Relaxed structures from a DFT study of Be on Ga's site at the As core of the Lomer edge dislocation in GaAs (F-43m)

They can include metastable forms and reference structures, such as a clean host or a free molecule. Learned potentials proposed many of the starting structures, and made any amorphous part.

The defect in the dipole's cell (As280BeGa279, charge -1), relaxed in r2SCAN:
560
Lattice="19.9079 -20.1493 -2.0116 19.9108 20.1493 1.9971 0 0 16.0337" pbc="T T T"
Ga 19.941 -18.003 -0.008
As 22.039 -16.565 -0.009
As 18.065 -16.512 -0.008
Ga 24.43 -12.282 -0.009
Ga 20.437 -12.249 -0.008
Ga 16.54 -12.144 -0.007
Ga 12.62 -11.994 -0.016
As 26.51 -10.883 -0.01
As 18.528 -10.755 -0.006
As 22.452 -10.811 -0.009
As 10.612 -10.678 -0.005
As 14.628 -10.687 -0.009
Ga 8.633 -6.677 -0.004
Ga 12.598 -6.676 -0.005
Ga 16.498 -6.565 -0.005
Ga 20.371 -6.474 -0.008
Ga 24.384 -6.462 -0.01
Ga 28.47 -6.372 -0.011
Ga 32.576 -6.373 -0.012
As 10.615 -5.362 -0.004
As 6.727 -5.225 -0.003
As 14.504 -5.224 -0.005
As 18.356 -5.038 -0.007
As 22.321 -5.026 -0.009
As 26.361 -4.968 -0.013
As 34.689 -4.973 -0.013
As 30.523 -4.85 -0.012
Ga 9.399 -1.238 -0.004
Ga 11.834 -1.238 -0.004
Ga 5.55 -0.822 -0.001
Ga 15.683 -0.821 -0.007
Ga 1.533 -0.742 -0.001
Ga 19.701 -0.739 -0.008
Ga 23.744 -0.689 -0.011
Ga 37.309 -0.695 -0.014
Ga 27.871 -0.561 -0.015
Ga 33.197 -0.603 -0.015
Ga 28.793 2.666 1.939
As 19.549 -19.404 1.997
Ga 18.285 -15.097 1.996
Ga 22.253 -15.141 1.996
As 20.324 -13.673 1.996
As 24.344 -13.737 1.995
As 16.469 -13.522 1.998
Ga 18.529 -9.361 1.998
Ga 22.456 -9.364 1.995
Ga 26.501 -9.391 1.994
Ga 30.524 -9.4 1.993
Ga 10.615 -9.337 1.998
Ga 14.622 -9.34 1.996
As 8.606 -8.019 2.001
As 12.622 -8.018 1.999
As 16.574 -7.937 1.998
As 20.47 -7.9 1.997
As 24.465 -7.926 1.994
As 28.512 -7.874 1.993
Ga 10.616 -4.03 2
Ga 6.844 -3.864 2.001
Ga 14.388 -3.863 2
Ga 18.165 -3.624 1.997
Ga 22.139 -3.593 1.995
Ga 26.236 -3.504 1.987
Ga 34.82 -3.515 1.991
Ga 30.518 -3.352 1.993
As 8.791 -2.512 2
As 12.44 -2.513 2.001
As 5.119 -2.215 2.003
As 16.113 -2.214 1.998
As 20.054 -2.148 1.996
As 24.066 -2.115 1.993
As 36.986 -2.117 1.99
As 28.236 -2.004 1.981
As 32.819 -2.02 1.989
Ga 8.181 1.91 2.002
Ga 13.053 1.91 1.999
Ga 4.049 2.099 2.004
Ga 17.186 2.099 1.997
Ga 21.202 2.148 1.994
Ga 25.145 2.207 1.985
Ga 35.91 2.206 1.987
Ga 32.239 2.678 1.973
As 10.616 3.107 2
As 6.237 3.468 2.002
As 14.995 3.467 1.999
As 19.103 3.584 1.997
As 23.077 3.637 1.994
As 26.779 3.937 1.981
As 34.267 3.929 1.988
As 30.515 4.282 1.979
Ga 8.6 7.72 2.001
Ga 12.634 7.719 2
Ga 16.713 7.865 1.998
Ga 20.708 7.897 1.995
Ga 24.608 7.991 1.983
Ga 28.511 8.158 1.985
As 10.617 9.243 2
As 14.631 9.265 1.999
As 18.692 9.335 1.998
As 22.62 9.387 1.992
As 26.506 9.466 1.993
Ga 24.644 13.583 1.995
Ga 16.76 13.683 1.999
Ga 20.772 13.672 1.997
As 18.822 15.121 1.998
As 22.786 15.11 1.996
Ga 19.943 -18.003 4.001
As 22.039 -16.565 4
As 18.066 -16.512 4.001
Ga 24.43 -12.282 3.999
Ga 20.437 -12.249 4.001
Ga 16.539 -12.146 4.003
Ga 12.626 -11.986 4.004
As 26.51 -10.883 3.998
As 18.527 -10.756 4.002
As 22.452 -10.811 4
As 10.613 -10.676 4.005
As 14.633 -10.682 4.003
Ga 8.633 -6.678 4.005
Ga 12.598 -6.677 4.003
Ga 16.497 -6.567 4.003
Ga 20.37 -6.475 4
Ga 24.384 -6.462 3.997
Ga 28.47 -6.374 3.997
Ga 32.579 -6.376 3.996
As 10.615 -5.363 4.005
As 6.727 -5.225 4.005
As 14.503 -5.225 4.004
As 18.355 -5.04 4.001
As 22.321 -5.026 4
As 26.362 -4.967 3.994
As 34.691 -4.973 3.995
As 30.525 -4.853 3.995
Ga 9.399 -1.237 4.004
Ga 11.834 -1.238 4.005
Ga 5.551 -0.823 4.007
Ga 15.683 -0.822 4.002
Ga 1.535 -0.742 4.008
Ga 19.7 -0.741 4.001
Ga 23.74 -0.696 3.998
Ga 37.314 -0.697 3.994
Ga 27.834 -0.616 3.995
Ga 33.217 -0.617 3.994
As 7.749 0.529 4.006
As 13.484 0.529 4.003
As 3.674 0.694 4.008
As 17.559 0.695 4.001
As 21.593 0.745 3.999
As 25.631 0.819 3.997
As 35.422 0.818 3.993
As 29.277 1.357 3.98
As 31.762 1.35 3.99
Ga 10.617 4.634 4.004
Ga 6.4 4.911 4.006
Ga 14.834 4.91 4.003
Ga 18.889 5.008 4.001
Ga 22.857 5.05 3.998
Ga 26.684 5.296 3.989
Ga 34.363 5.3 3.992
Ga 30.52 5.567 3.988
As 8.58 6.214 4.005
As 12.652 6.213 4.004
As 16.797 6.412 4.002
As 20.818 6.475 4.001
As 24.671 6.627 3.997
As 28.515 6.835 3.997
As 32.528 6.833 3.994
Ga 14.641 10.757 4.003
Ga 18.688 10.781 4.002
Ga 22.616 10.782 3.997
Ga 26.516 10.81 3.997
As 16.678 12.22 4.003
As 20.674 12.246 4
As 24.565 12.214 3.999
As 12.63 12.275 4.003
Ga 22.979 16.523 4.001
Ga 19.007 16.554 4.002
As 21.09 18.001 4.001
As 19.549 -19.404 6.006
Ga 18.285 -15.097 6.006
Ga 22.253 -15.141 6.005
As 20.324 -13.673 6.005
As 24.344 -13.737 6.003
As 16.469 -13.522 6.008
Ga 18.529 -9.361 6.006
Ga 22.456 -9.363 6.004
Ga 26.501 -9.391 6.003
Ga 30.524 -9.4 6.001
Ga 10.615 -9.337 6.011
Ga 14.622 -9.34 6.01
As 8.606 -8.019 6.01
As 12.622 -8.018 6.008
As 16.574 -7.937 6.008
As 20.47 -7.9 6.005
As 24.466 -7.924 6.003
As 28.512 -7.874 6.002
Ga 10.616 -4.03 6.008
Ga 6.845 -3.864 6.009
Ga 14.388 -3.863 6.008
Ga 18.164 -3.625 6.005
Ga 22.138 -3.593 6.004
Ga 26.229 -3.515 6.002
Ga 34.823 -3.517 6
Ga 30.523 -3.36 6.001
As 8.791 -2.512 6.008
As 12.44 -2.513 6.009
As 5.119 -2.215 6.011
As 16.113 -2.214 6.006
As 20.053 -2.148 6.005
As 24.065 -2.115 6.004
As 36.987 -2.118 5.999
As 28.23 -2.02 6.002
As 32.822 -2.021 6.001
Ga 8.181 1.91 6.01
Ga 13.053 1.91 6.007
Ga 4.049 2.098 6.012
Ga 17.185 2.099 6.005
Ga 21.2 2.146 6.005
Ga 25.139 2.202 6.004
Ga 35.914 2.205 5.999
Ga 28.792 2.678 6.002
Ga 32.251 2.678 6.001
As 10.616 3.107 6.009
As 6.238 3.468 6.01
As 14.995 3.467 6.007
As 19.102 3.584 6.006
As 23.075 3.636 6.005
As 26.772 3.935 6.003
As 34.274 3.931 6
As 30.522 4.279 6.002
Ga 8.6 7.72 6.009
Ga 12.634 7.719 6.008
Ga 16.712 7.865 6.007
Ga 20.706 7.897 6.005
Ga 24.6 8.001 6.003
Ga 28.51 8.164 6.003
As 10.617 9.243 6.009
As 14.631 9.265 6.008
As 18.69 9.336 6.007
As 22.614 9.393 6.004
As 26.504 9.469 6.003
Ga 24.644 13.582 6.004
Ga 16.761 13.682 6.007
Ga 20.774 13.67 6.006
As 18.823 15.12 6.006
As 22.786 15.11 6.005
Ga 19.941 -18.003 8.01
As 22.039 -16.565 8.009
As 18.065 -16.513 8.01
Ga 24.43 -12.282 8.008
Ga 20.437 -12.249 8.01
Ga 16.54 -12.144 8.012
Ga 12.62 -11.995 8.023
As 26.51 -10.883 8.007
As 18.528 -10.755 8.01
As 22.452 -10.811 8.008
As 10.612 -10.678 8.015
As 14.628 -10.687 8.015
Ga 8.633 -6.677 8.015
Ga 12.598 -6.676 8.012
Ga 16.498 -6.565 8.011
Ga 20.371 -6.474 8.009
Ga 24.384 -6.462 8.009
Ga 28.47 -6.374 8.006
Ga 32.579 -6.376 8.005
As 10.615 -5.362 8.013
As 6.727 -5.225 8.014
As 14.504 -5.224 8.012
As 18.356 -5.038 8.01
As 22.321 -5.026 8.009
As 26.362 -4.967 8.011
As 34.69 -4.974 8.005
As 30.525 -4.853 8.007
Ga 9.399 -1.238 8.013
Ga 11.834 -1.238 8.013
Ga 5.551 -0.823 8.015
Ga 15.683 -0.822 8.011
Ga 1.535 -0.742 8.017
Ga 19.699 -0.741 8.01
Ga 23.74 -0.696 8.01
Ga 37.314 -0.697 8.004
Ga 27.834 -0.615 8.008
Ga 33.217 -0.617 8.007
As 7.749 0.529 8.015
As 13.484 0.529 8.011
As 3.674 0.694 8.016
As 17.559 0.695 8.01
As 21.593 0.745 8.01
As 25.631 0.819 8.012
As 35.421 0.818 8.004
As 29.277 1.357 8.025
As 31.762 1.35 8.011
Ga 10.617 4.634 8.013
Ga 6.4 4.911 8.015
Ga 14.834 4.91 8.011
Ga 18.889 5.008 8.011
Ga 22.858 5.05 8.012
Ga 26.684 5.296 8.016
Ga 34.363 5.3 8.009
Ga 30.52 5.567 8.015
As 8.58 6.214 8.014
As 12.652 6.213 8.012
As 16.797 6.412 8.011
As 20.818 6.475 8.01
As 24.671 6.628 8.009
As 28.515 6.835 8.008
As 32.528 6.833 8.007
Ga 14.641 10.756 8.012
Ga 18.688 10.781 8.011
Ga 22.616 10.782 8.012
Ga 26.516 10.81 8.01
As 16.678 12.22 8.012
As 20.674 12.246 8.011
As 24.565 12.214 8.008
As 12.63 12.275 8.012
Ga 22.979 16.523 8.009
Ga 19.007 16.553 8.01
As 21.091 18.001 8.009
As 19.547 -19.405 10.014
Ga 18.284 -15.096 10.015
Ga 22.253 -15.141 10.013
As 20.324 -13.673 10.013
As 24.343 -13.737 10.012
As 16.47 -13.52 10.015
Ga 18.529 -9.361 10.015
Ga 22.456 -9.364 10.012
Ga 26.501 -9.391 10.011
Ga 30.524 -9.4 10.01
Ga 10.615 -9.336 10.019
Ga 14.624 -9.337 10.016
As 8.606 -8.018 10.018
As 12.623 -8.017 10.016
As 16.576 -7.935 10.015
As 20.47 -7.899 10.013
As 24.466 -7.926 10.012
As 28.512 -7.874 10.011
Ga 10.616 -4.03 10.017
Ga 6.845 -3.864 10.018
Ga 14.389 -3.863 10.017
Ga 18.165 -3.624 10.014
Ga 22.139 -3.593 10.013
Ga 26.235 -3.505 10.017
Ga 34.821 -3.515 10.01
Ga 30.518 -3.353 10.01
As 8.791 -2.512 10.017
As 12.441 -2.513 10.018
As 5.119 -2.215 10.02
As 16.113 -2.214 10.015
As 20.054 -2.148 10.015
As 24.066 -2.114 10.015
As 36.986 -2.117 10.008
As 28.235 -2.005 10.022
As 32.819 -2.02 10.012
Ga 8.181 1.91 10.019
Ga 13.053 1.91 10.016
Ga 4.049 2.098 10.021
Ga 17.186 2.099 10.014
Ga 21.202 2.148 10.015
Ga 25.145 2.207 10.024
Ga 35.91 2.206 10.011
Ga 32.239 2.678 10.029
As 10.616 3.107 10.017
As 6.237 3.467 10.019
As 14.995 3.467 10.016
As 19.103 3.584 10.015
As 23.077 3.637 10.016
As 26.778 3.937 10.024
As 34.267 3.929 10.013
As 30.515 4.282 10.024
Ga 8.6 7.72 10.018
Ga 12.634 7.719 10.017
Ga 16.713 7.865 10.016
Ga 20.708 7.897 10.015
Ga 24.609 7.99 10.025
Ga 28.511 8.158 10.021
As 10.617 9.243 10.017
As 14.632 9.265 10.016
As 18.692 9.336 10.015
As 22.62 9.386 10.016
As 26.507 9.466 10.014
Ga 24.644 13.583 10.013
Ga 16.761 13.682 10.016
Ga 20.773 13.672 10.014
As 18.822 15.121 10.015
As 22.786 15.11 10.013
Ga 28.793 2.666 10.066
Ga 19.936 -18.002 12.018
As 22.036 -16.565 12.017
As 18.058 -16.513 12.018
Ga 24.43 -12.282 12.016
Ga 20.438 -12.249 12.018
Ga 16.541 -12.143 12.019
Ga 12.628 -11.986 12.02
As 26.511 -10.883 12.015
As 18.529 -10.754 12.019
As 22.452 -10.811 12.016
As 10.613 -10.677 12.021
As 14.634 -10.681 12.02
Ga 8.633 -6.677 12.022
Ga 12.598 -6.676 12.02
Ga 16.498 -6.565 12.02
Ga 20.371 -6.474 12.017
Ga 24.384 -6.462 12.016
Ga 28.47 -6.372 12.014
Ga 32.577 -6.374 12.014
As 10.615 -5.362 12.021
As 6.727 -5.225 12.022
As 14.504 -5.224 12.021
As 18.356 -5.038 12.018
As 22.321 -5.026 12.017
As 26.362 -4.968 12.017
As 34.689 -4.973 12.014
As 30.524 -4.85 12.015
Ga 9.399 -1.237 12.021
Ga 11.834 -1.238 12.022
Ga 5.55 -0.822 12.024
Ga 15.683 -0.821 12.019
Ga 1.533 -0.742 12.025
Ga 19.7 -0.739 12.019
Ga 23.744 -0.689 12.019
Ga 37.309 -0.695 12.013
Ga 27.872 -0.562 12.017
Ga 33.197 -0.604 12.017
As 7.748 0.529 12.023
As 13.484 0.529 12.02
As 3.673 0.694 12.025
As 17.559 0.695 12.018
As 21.594 0.745 12.018
As 25.632 0.819 12.024
As 35.414 0.816 12.012
As 31.728 1.349 12.029
Ga 10.617 4.634 12.021
Ga 6.4 4.911 12.023
Ga 14.835 4.91 12.02
Ga 18.892 5.008 12.02
Ga 22.864 5.053 12.023
Ga 34.364 5.305 12.017
As 8.581 6.214 12.022
As 12.653 6.213 12.021
As 16.799 6.411 12.02
As 20.821 6.475 12.018
As 24.692 6.61 12.026
As 28.518 6.824 12.018
As 32.517 6.82 12.023
Ga 14.641 10.757 12.021
Ga 18.688 10.782 12.019
Ga 22.614 10.784 12.018
Ga 26.516 10.81 12.018
As 16.678 12.22 12.02
As 20.673 12.247 12.018
As 24.565 12.215 12.016
As 12.63 12.275 12.022
Ga 22.979 16.524 12.018
Ga 19.006 16.554 12.019
As 21.09 18.001 12.018
As 29.242 1.446 12.142
Ga 26.702 5.257 12.075
Ga 30.516 5.536 12.068
As 19.547 -19.405 14.022
Ga 18.284 -15.096 14.021
Ga 22.253 -15.141 14.021
As 20.324 -13.673 14.021
As 24.343 -13.737 14.02
As 16.47 -13.52 14.024
Ga 18.529 -9.361 14.023
Ga 22.456 -9.364 14.02
Ga 26.501 -9.391 14.019
Ga 30.524 -9.399 14.018
Ga 10.615 -9.336 14.024
Ga 14.624 -9.336 14.024
As 8.606 -8.018 14.026
As 12.623 -8.017 14.025
As 16.576 -7.935 14.024
As 20.47 -7.899 14.022
As 24.466 -7.926 14.02
As 28.512 -7.873 14.019
Ga 10.616 -4.03 14.026
Ga 6.844 -3.864 14.026
Ga 14.389 -3.863 14.025
Ga 18.165 -3.624 14.022
Ga 22.14 -3.592 14.021
Ga 26.239 -3.503 14.019
Ga 34.817 -3.513 14.017
Ga 30.507 -3.348 14.018
As 8.791 -2.511 14.025
As 12.44 -2.513 14.026
As 5.119 -2.215 14.028
As 16.113 -2.214 14.023
As 20.054 -2.148 14.022
As 24.066 -2.115 14.021
As 36.985 -2.117 14.016
As 28.23 -2.002 14.018
As 32.815 -2.021 14.018
Ga 8.18 1.91 14.027
Ga 13.055 1.911 14.024
Ga 4.047 2.099 14.029
Ga 17.192 2.1 14.022
Ga 21.221 2.152 14.021
Ga 25.197 2.245 14.021
Ga 35.897 2.209 14.015
Be 28.831 2.684 14.02
Ga 32.219 2.705 14.018
As 10.616 3.107 14.026
As 6.236 3.468 14.027
As 14.999 3.467 14.024
As 19.112 3.583 14.023
As 23.1 3.639 14.022
As 26.952 3.837 14.019
As 34.257 3.935 14.018
As 30.388 4.18 14.019
Ga 8.6 7.72 14.026
Ga 12.634 7.719 14.025
Ga 16.713 7.866 14.024
Ga 20.707 7.898 14.022
Ga 24.602 7.996 14.02
Ga 28.512 8.157 14.02
As 10.617 9.243 14.026
As 14.631 9.265 14.025
As 18.691 9.336 14.023
As 22.616 9.391 14.021
As 26.506 9.465 14.02
Ga 24.644 13.583 14.02
Ga 16.76 13.683 14.024
Ga 20.772 13.672 14.023
As 18.822 15.121 14.023
As 22.786 15.11 14.022
As 29.243 1.445 15.896
As 7.748 0.529 16.031
As 13.484 0.529 16.028
As 3.673 0.694 16.033
As 17.559 0.695 16.026
As 21.594 0.745 16.025
As 25.632 0.82 16.018
As 35.414 0.816 16.019
As 31.728 1.35 16.007
Ga 10.617 4.634 16.03
Ga 6.4 4.911 16.031
Ga 14.835 4.911 16.028
Ga 18.892 5.008 16.025
Ga 22.863 5.053 16.02
Ga 26.701 5.258 15.964
Ga 34.364 5.305 16.018
Ga 30.516 5.537 15.97
As 8.581 6.214 16.03
As 12.653 6.213 16.029
As 16.799 6.411 16.028
As 20.821 6.475 16.026
As 24.691 6.61 16.014
As 28.517 6.824 16.021
As 32.517 6.82 16.012
Ga 14.641 10.757 16.029
Ga 18.688 10.782 16.027
Ga 22.614 10.784 16.024
Ga 26.516 10.81 16.022
As 16.677 12.22 16.028
As 20.673 12.247 16.026
As 24.565 12.215 16.024
As 12.629 12.276 16.029
Ga 22.978 16.524 16.026
Ga 19.005 16.555 16.027
As 21.089 18.001 16.026
